Calculated properties

Mn2Sr3Ba3N6 in P-6, no. 174
functional: DFT-PBEsol
volume: 20.6 Å^3/atom

Ti2ZnMgO6 in R3, no. 146
functional: DFT-PBEsol
volume: 10.2 Å^3/atom